DFT results

With TASK on r2SCAN geometries, we obtain for the R3m phase of InGaZnO$_{4}$ with tin impurities occupying 4% of the indium lattice sites (4.9×10²⁰ per cm³) (crystal with separate Ga and Zn layers, neutral dopants in a periodic supercell, undoped r2SCAN lattice parameters, without SOC) (remark: the same calculation in HSE06 missed its lab check) a computed change in E$_{g}$ with doping (host-like valence edge to host-like conduction edge) of -0.076 eV.

Calculations on Si$_{3}$Ge (P-4m2) doped with carbon to 7.5×10²⁰ cm⁻³ (2.08% of the silicon sites) (ordered alloy, periodic array of neutral dopants, site beside 4 Si, at the undoped r2SCAN lattice, site symmetry -42m, no spin-orbit coupling) with TASK on r2SCAN geometries (remark: the same calculation in HSE06 missed its lab check; another form is close in energy, and other methods may prefer it) yield a computed change in E$_{g}$ with doping (host-like valence edge to host-like conduction edge) of -0.014 eV.

Calculations on SiC (polytype 3C, space group F-43m, dopant Sb, Si-site dopant occupancy 3.12%, concentration 1.5×10²¹ cm⁻³) (neutral dopants in a periodic supercell, undoped r2SCAN lattice parameters, without SOC) with LAK on r2SCAN geometries (remark: the same calculation in HSE06 missed its lab check) yield a computed change in E$_{g}$ with doping (host-like valence edge to host-like conduction edge) of -0.067 eV.

Calculations on c-Si (Fd-3m) at a substitutional B doping level of 7.7×10²⁰ cm⁻³ (atomic fraction 1.56%) (neutral dopants in a periodic supercell, undoped r2SCAN lattice parameters, without SOC) with LAK on r2SCAN geometries (remark: the same calculation in HSE06 missed its lab check) yield a computed change in E$_{g}$ with doping (host-like valence edge to host-like conduction edge) of -0.013 eV.

Calculations on tetragonal SnO$_{2}$ (P42/mnm) with 4.17% of the Sn atoms replaced by Ce (1.1×10²¹ cm⁻³) (neutral dopants in a periodic supercell, undoped r2SCAN lattice parameters, without SOC) with LAK on r2SCAN geometries (remark: the same calculation in HSE06 missed its lab check) yield a computed change in E$_{g}$ with doping (host-like valence edge to host-like conduction edge) of 0.254 eV.

With TASK on r2SCAN geometries, we obtain for the R3m phase of InGaZnO$_{4}$ with germanium impurities occupying 6.25% of the indium lattice sites (7.7×10²⁰ per cm³) (crystal with separate Ga and Zn layers, neutral dopants in a periodic supercell, undoped r2SCAN lattice parameters, without SOC) (remark: the same calculation in HSE06 missed its lab check) a computed change in E$_{g}$ with doping (host-like valence edge to host-like conduction edge) of -0.138 eV.

With LAK on r2SCAN geometries, we obtain for diamond:N (Fd-3m host, 1.56% N occupancy of the C sites, 2.8×10²¹ dopants per cm³) (ordered neutral dopants, r2SCAN lattice parameters of the pristine host, site symmetry 3m, spin-orbit coupling neglected) (remark: not checked against measurements; other states lie between the host-like edges) a computed change in E$_{g}$ with doping (host-like valence edge to host-like conduction edge) of -0.081 eV.

With r2SCAN, we obtain for the R3m phase of InGaZnO$_{4}$ with calcium impurities occupying 6.25% of the zinc lattice sites (7.7×10²⁰ per cm³) (crystal with separate Ga and Zn layers, neutral dopants in a periodic supercell, undoped r2SCAN lattice parameters, without SOC) (remark: the same calculation in HSE06 missed its lab check) a computed change in E$_{g}$ with doping (host-like valence edge to host-like conduction edge) of 0.085 eV.

Calculations on β-Ga$_{2}$O$_{3}$:Sn (C2/m, [Sn] = 6.3×10²⁰ cm⁻³, on 1.67% of Ga sites) (neutral dopant in a periodic supercell, site coordinated by 6 O, undoped r2SCAN lattice parameters, C$_{s}$ site symmetry, without SOC) with LAK on r2SCAN geometries (remark: the same calculation in HSE06 missed its lab check) yield a computed change in E$_{g}$ with doping (host-like valence edge to host-like conduction edge) of -0.038 eV.

Calculations on SiC (polytype 3C, space group F-43m, dopant Te, Si-site dopant occupancy 6.25%, concentration 3.0×10²¹ cm⁻³) (neutral dopants in a periodic supercell, undoped r2SCAN lattice parameters, without SOC) with HSE06 on r2SCAN geometries (remark: this method missed its lab check) yield a computed change in E$_{g}$ with doping (host-like valence edge to host-like conduction edge) of -0.282 eV.

Calculations on P42/mnm SnO$_{2}$ containing 5.7×10²⁰ Nb atoms/cm³ in place of 2.08% of the Sn atoms (neutral dopants in a periodic supercell, undoped r2SCAN lattice parameters, without SOC) with LAK on r2SCAN geometries (remark: the same calculation in HSE06 missed its lab check; dopant states pin the Fermi level, so the carrier count is an estimate) yield a computed change in E$_{g}$ with doping (host-like valence edge to host-like conduction edge) of 0.065 eV.

Calculations on Zr-substituted ZnO (P63mc, Zn-site dopant fraction 2.78%, dopant concentration 1.2×10²¹ cm⁻³) (neutral dopants in a periodic supercell, undoped r2SCAN lattice parameters, without SOC) with TASK on r2SCAN geometries (remark: the same calculation in HSE06 missed its lab check) yield a computed change in E$_{g}$ with doping (host-like valence edge to host-like conduction edge) of -0.119 eV.

Calculations on β-Ga2O3 (C2/m) with Hf on 1.67% of the Ga sites (6.3×10²⁰ cm⁻³) (periodic array of neutral dopants, site beside 6 O, at the undoped r2SCAN lattice, no spin-orbit coupling) with LAK on r2SCAN geometries (remark: the same calculation in HSE06 missed its lab check) yield a computed change in E$_{g}$ with doping (host-like valence edge to host-like conduction edge) of 0.047 eV.

With LAK on r2SCAN geometries, we obtain for SiC (polytype 3C, space group F-43m, dopant As, C-site dopant occupancy 6.25%, concentration 3.0×10²¹ cm⁻³) (neutral dopants in a periodic supercell, undoped r2SCAN lattice parameters, without SOC) (remark: the same calculation in HSE06 missed its lab check) a computed change in E$_{g}$ with doping (host-like valence edge to host-like conduction edge) of -0.439 eV.

Calculations on F-43m SiGe containing 3.7×10²⁰ cm⁻³ of Sn_Si defects (1.56% of Si sites) (ordered alloy supercell, periodic charge-neutral doping, pristine r2SCAN lattice constants, SOC not included) with HSE06 on r2SCAN geometries (remark: this method missed its lab check) yield a computed change in E$_{g}$ with doping (host-like valence edge to host-like conduction edge) of -0.019 eV.

Calculations on F-43m InP containing 7.3×10²⁰ cm⁻³ of Cd_In defects (3.7% of In sites) (neutral dopants in a periodic supercell, lattice constants fixed at the undoped r2SCAN+rVV10 values, without SOC) with r2SCAN (remark: the same calculation in HSE06 missed its lab check) yield a computed change in E$_{g}$ with doping (host-like valence edge to host-like conduction edge) of -0.035 eV.